First-principles data

- NbWO₆H (P1): r²SCAN+rVV10 D_calc 5.94 g/cm3, decomposition energy (negative if stable) 28 meV per atom, cohesive energy (E_coh) 6.18 eV per atom
- In₂Ag₄Sr (I4/mmm): DFT (r2SCAN) D_calc 8.15 g/cm3, decomposition energy (negative if stable) 46 meV per atom, DOS at E_F 0.32 per eV per atom
- Tc₂NbSi (Fm3̄m): DFT (PBE) D_calc 8.97 g/cm3, decomposition energy (negative if stable) 48 meV per atom, cohesive energy (E_coh) 6.77 eV per atom, DOS at E_F 0.71 per eV per atom
- NaCsTe (Pnma): r²SCAN+rVV10 D_calc 4.15 g/cm3, decomposition energy (negative if stable) 15 meV per atom, cohesive energy (E_coh) 2.70 eV per atom
- Al₂PtHf₆ (P6̄2m): DFT (r2SCAN) D_calc 12.09 g/cm3, decomposition energy (negative if stable) -7 meV per atom, cohesive energy (E_coh) 6.19 eV per atom, DOS at E_F 0.70 per eV per atom
- TaHS₂ (P6₃/mmc): rev-vdW-DF2 D_calc 6.73 g/cm3, decomposition energy (negative if stable) -86 meV per atom
- Rb₂Br₃ClF₂ (I4mm): DFT (r2SCAN) D_calc 3.43 g/cm3, decomposition energy (negative if stable) 11 meV per atom, cohesive energy (E_coh) 2.57 eV per atom
- Al₃PdLa (I4mm): DFT (r2SCAN) D_calc 5.30 g/cm3, decomposition energy (negative if stable) -16 meV per atom, cohesive energy (E_coh) 4.51 eV per atom, DOS at E_F 0.47 per eV per atom